Simulation summary

compound; space group; method; remark; E_mix (ref. TaNiGa and NbNiGa, both F4̄3m) [meV atom⁻¹]
TaNbNi₂Ga₂; P4̄m2; PBE0-1/3; doubtful: it includes the strain energy of another functional's geometry; -0.333